According to rVV10, Sn₂Hf₂Te₃S₅ [#1] (remark: doubtful: it relaxed to a cell whose proportions differ from the given one's by over 8%) has a formation energy referenced to the C2/m phases of HfSnS₄ and HfSnTe₄ of -4.049 meV atom⁻¹.

At the BEEF-vdW level, Hf2Sn2Te5S3 [P1] (remark: doubtful: it includes the strain energy of another functional's geometry) shows a formation energy referenced to the C2/m phases of HfSnS₄ and HfSnTe₄ of -11.92 meV atom⁻¹.

According to rev-vdW-DF2, HfSnTe3S [P-1] (remark: doubtful: it includes the strain energy of another functional's geometry) has a formation energy referenced to the C2/m phases of HfSnS₄ and HfSnTe₄ of -3.318 meV atom⁻¹.